monoclinic PbSnSSe [P2$_1$/m, no. 11] by GGA-PBEsol => frequency of the lowest Γ-point optical mode (negative values denote imaginary frequencies) 42.00 cm-1